DFT results

r²SCAN+U fit to orders run on lanthanum iron oxide (LaFeO4) (#141), transition: Curie finished: Weiss constant from a fit to ordered spin states = 63 K
r²SCAN+rVV10 fit to orders run on CrSI (#131), transition: Curie finished: Weiss constant from a fit to ordered spin states = 262 K, width of the magnon spectrum from mapping the energies of magnetic orders onto a spin model = 70 meV, Dsw (energy-mapping method) = 58 meV Å²